First-principles data

* HfZrTiSe₆ (hafnium zirconium titanium selenide), sheet, +1.5% biaxial strain in its plane: PBEsol calculated lowest direct band-gap energy E_dir 0.588 eV
* Heusler Ni2MnGe [Fm-3m]: MACE-MPA-0 (machine-learned potential) V/N 12.3 Å^3/atom
* Mn3NiGe2O8 [Imma]: PBE+U net spin moment 0.21 μB/atom
* InNaO (indium sodium oxide) [P4/mmm]: PBEsol (remark: without LO-TO splitting) highest phonon wavenumber at q = 0 (without LO–TO splitting) 292 cm-1
* VPt₂Se₄Te₂ [C2/m]: PBE near-Fermi-level density of states (DOS, window half-width ≈ 0.2 eV) 0.551 states/eV per atom, spin polarization near the Fermi level 61.97 %, largest atomic spin magnetic moment 1.471 Bohr magnetons
* magnesium tin nitride (MgSnN₂) [R3m]: PET-MAD-S 1.6 (machine-learned potential) V/N 14.1 Å^3/atom
* ordered GaP₀.₂Sb₀.₈ [P4/mmm], at 4.5 GPa: LDA (remark: doubtful) near-Fermi-level density of states (DOS, window half-width ≈ 0.2 eV) 0.422 states/eV per atom
* ScBi₂GaO₆ (scandium bismuth gallium oxide) [R3]: PBEsol (remark: doubtful) harmonic mean of the directional hole effective masses 1.690 m₀